Calculated properties

Formula & Method & Remark & Δ‡H at 298 K (one step) [kJ/mol] \\
\hline
the gas-phase reaction Sb(NiPr2)3 → Sb(NHiPr)(NiPr2)2 + propene & r2SCAN-D4//PBE0-D3(BJ) & not checked against measurements & 251.2 \\